Computed values

An O atom (in CO; bonded to C) of reacted COS (split into CO (on Rh) and S (on Rh)) on bare Rh(111) (coverage 1.01 per nm²) was studied in r2SCAN on r2SCAN+rVV10 geometries (remark: other products may be lower), where its Q_Bader of O (ground state) equals -1.10 e, its Bader charge on core-ionised O, counting the hole's positive charge equals -0.72 e and its adsorbate Bader electron gain in the core-hole state (overstates charge transfer) equals 0.87.

Within PBEsol ΔSCF on r2SCAN+rVV10 geometries, an O atom (in C8H11O2Si; bonded to C and Si; accepting an H bond from O) of the adsorbed product of the step O-H* + SiPh(OMe)3 → O-SiPh(OMe)2* + MeOH on amorphous SiO₂ with 4.1 OH groups/nm² (coverage 0.69 per nm²) (remark: its lab check passed, but had no case like this; one small patch, and a learned potential made the glass; the surface is metastable, as it has a lower form; the product may have lower forms) is found to have an O 1s BE (vs. E_vac of the adsorbate-free surface, one-point calibration to experiment) of 538.46 eV and an O 1s binding energy shift relative to the substrate peak of 0.30 eV.